DFT results

According to vdW-DF-cx, GaAlAsBi in R3m, rhombohedral has a D(E) averaged from about 0.2 eV below to about 0.2 eV above E_F of 0.069 states/eV per atom.
At the DFT-LDA level, InGa in Cmcm shows a D(E) averaged from about 0.2 eV below to about 0.2 eV above E_F of 0.417 states/eV per atom and a Fermi-surface average of v_F of 11.43 10⁵ m/s.
At the HSE06 hybrid DFT level, platinum monoboride in P4/nmm, tetragonal shows a D(E) averaged from about 0.2 eV below to about 0.2 eV above E_F of 0.279 states/eV per atom.
According to SOGGA, LaYAgZn in F4̄3m, cubic has a D(E) averaged from about 0.2 eV below to about 0.2 eV above E_F of 1.072 states/eV per atom, a Fermi-surface average of v_F of 2.995 10⁵ m/s, a Hill shear modulus of 24.13 GPa, a VRH Young's modulus of 64.16 GPa, an elastic stiffness coefficient c11 of 81.75 GPa and an elastic stiffness coefficient c12 of 53.15 GPa.
At the HSE06 hybrid DFT level, In3NAs2 in P3m1 (+3% uniaxial strain along [0001], other dimensions held) shows a D(E) averaged from about 0.2 eV below to about 0.2 eV above E_F of 0.104 states/eV per atom.
According to DFT-LDA, Ba₂RuAlO₆ in Fm3̄m, cubic ([110], [001] shear strain component = +1.5%) (remark: not the ground state) has a D(E) averaged from about 0.2 eV below to about 0.2 eV above E_F of 0.433 states/eV per atom, a spin polarization around the Fermi energy of 13.97 % and a largest on-site spin moment of 1.264 Bohr magnetons.
According to mBEEF, A15 Mo₃Ir (-2% strain applied along the [111] axis) has a D(E) averaged from about 0.2 eV below to about 0.2 eV above E_F of 1.023 states/eV per atom, a strain energy of 5.531 meV per atom and an axial stress under uniaxial loading (tensile positive) of -5.575 GPa.
According to HSE06 hybrid DFT, Zr3Pd in Pm-3n has a D(E) averaged from about 0.2 eV below to about 0.2 eV above E_F of 0.882 states/eV per atom.
At the r2SCAN meta-GGA level, Pt₃Pd in Pm3̄m, cubic shows a D(E) averaged from about 0.2 eV below to about 0.2 eV above E_F of 1.744 states/eV per atom, a directionally averaged bare plasma frequency of 7.638 eV and a direction-averaged resistivity scaling figure of merit (ρ_0λ) of 4.403 10⁻¹⁶ Ω m².
According to vdW-DF-cx, Ti2NiAg in P4/mmm has a D(E) averaged from about 0.2 eV below to about 0.2 eV above E_F of 1.244 states/eV per atom and a Fermi-surface average of v_F of 2.793 10⁵ m/s.
At the mBEEF level, NiMgZn₅ in P4/mmm, tetragonal (at the lattice parameters of NiAgZn₅) shows a D(E) averaged from about 0.2 eV below to about 0.2 eV above E_F of 0.344 states/eV per atom.
According to r2SCAN+rVV10, VSiW in I4mm has a D(E) averaged from about 0.2 eV below to about 0.2 eV above E_F of 0.786 states/eV per atom and a Fermi-surface average of v_F of 3.980 10⁵ m/s.
At the mBEEF level, ordered W₀.₃₇₅Mo₀.₆₂₅ in Im3̄m, cubic shows a D(E) averaged from about 0.2 eV below to about 0.2 eV above E_F of 0.496 states/eV per atom.
At the r2SCAN-L level, MoCu in Amm2 (on the lattice of MoAg) shows a D(E) averaged from about 0.2 eV below to about 0.2 eV above E_F of 0.737 states/eV per atom.
According to HISS, InGaPSb in R3m, rhombohedral has a D(E) averaged from about 0.2 eV below to about 0.2 eV above E_F of 0.027 states/eV per atom.
At the DFT (PBEsol) level, TaNbMo₂P₄ in Amm2, orthorhombic shows a D(E) averaged from about 0.2 eV below to about 0.2 eV above E_F of 0.448 states/eV per atom, a Hill shear modulus of 134.9 GPa, a VRH Young's modulus of 336.2 GPa, a ν_H of 0.246, a polycrystalline P-wave velocity of 6.959 km/s and a S-wave velocity of the polycrystalline material of 4.041 km/s.
At the DFT-LDA level, In₂AuAg in Fm3̄m, cubic shows a D(E) averaged from about 0.2 eV below to about 0.2 eV above E_F of 0.388 states/eV per atom.
At the GFN1-xTB (tight binding) level, Si2Ge3C in Imm2 (at 10 GPa) shows a D(E) averaged from about 0.2 eV below to about 0.2 eV above E_F of 0.043 states/eV per atom.
According to HISS, Pd₇Cd in Fm3̄m, cubic has a D(E) averaged from about 0.2 eV below to about 0.2 eV above E_F of 1.013 states/eV per atom.
According to HSE06 hybrid DFT, Pd₃Ir₃GeSi₂ in P6̄, hexagonal has a D(E) averaged from about 0.2 eV below to about 0.2 eV above E_F of 0.474 states/eV per atom.
According to r2SCAN+rVV10, tin sesquiselenide in R3̄m, rhombohedral (at the lattice parameters of Sn₂Te₃) (remark: doubtful) has a D(E) averaged from about 0.2 eV below to about 0.2 eV above E_F of 0.245 states/eV per atom.
According to r2SCAN meta-GGA, ZrNbTi₂N₄ in Pmm2, orthorhombic (at the lattice parameters of ZrNbW₂N₄) has a D(E) averaged from about 0.2 eV below to about 0.2 eV above E_F of 0.506 states/eV per atom.
According to r2SCAN meta-GGA, ordered W₀.₅Mo₀.₅Si in P4mm, tetragonal has a D(E) averaged from about 0.2 eV below to about 0.2 eV above E_F of 0.304 states/eV per atom, a Fermi-surface average of v_F of 4.423 10⁵ m/s, a directionally averaged bare plasma frequency of 3.516 eV, a Drude plasma frequency for light polarized in the basal plane of 3.636 eV, a free-carrier plasma energy in the c direction of 3.262 eV and a direction-averaged resistivity scaling figure of merit (ρ_0λ) of 21.20 10⁻¹⁶ Ω m².
At the HSE06 hybrid DFT level, Ge₂In₂Te₅ in P3̄m1, trigonal shows a D(E) averaged from about 0.2 eV below to about 0.2 eV above E_F of 0.194 states/eV per atom.
According to optB88-vdW, ordered In₀.₅Ga₀.₅Sb in R3m, rhombohedral has a D(E) averaged from about 0.2 eV below to about 0.2 eV above E_F of 0.043 states/eV per atom.
According to SOGGA, Sc3TiZn4 in P4/mmm has a D(E) averaged from about 0.2 eV below to about 0.2 eV above E_F of 0.953 states/eV per atom.
According to r2SCAN meta-GGA, SrNiP in P-6m2 has a D(E) averaged from about 0.2 eV below to about 0.2 eV above E_F of 0.579 states/eV per atom and a Fermi-surface average of v_F of 4.586 10⁵ m/s.
At the r2SCAN meta-GGA level, TiFeCoSi in F4̄3m, cubic (biaxially strained by +1.5% in the (001) plane, cell otherwise fixed) shows a D(E) averaged from about 0.2 eV below to about 0.2 eV above E_F of 0.410 states/eV per atom, a Fermi-surface average of v_F of 2.781 10⁵ m/s, a spin polarization around the Fermi energy of 98.46 %, a largest on-site spin moment of 0.802 Bohr magnetons, a strain energy of 7.891 meV per atom and a mean in-plane stress (negative in compression) of 7.046 GPa.
At the HSE06 hybrid DFT level, NbMo₃ in Immm, orthorhombic shows a D(E) averaged from about 0.2 eV below to about 0.2 eV above E_F of 0.363 states/eV per atom, a Fermi-surface average of v_F of 8.727 10⁵ m/s, a Hill shear modulus of 114.6 GPa, a VRH Young's modulus of 300.0 GPa, a ν_H of 0.308 and a polycrystalline P-wave velocity of 6.458 km/s.
According to DFT-LDA, MoV₂S₆ in R3̄, rhombohedral has a D(E) averaged from about 0.2 eV below to about 0.2 eV above E_F of 0.625 states/eV per atom.
At the HSE03 level, SrMgPdGe₂ in I4̄m2, tetragonal ([100], [001] shear strain component = +1.5%) shows a D(E) averaged from about 0.2 eV below to about 0.2 eV above E_F of 0.293 states/eV per atom, a strain energy of 0.787 meV per atom and a shearing stress of 0.778 GPa.
At the rev-vdW-DF2 level, Mg5Pt3 in Cmmm shows a D(E) averaged from about 0.2 eV below to about 0.2 eV above E_F of 0.304 states/eV per atom.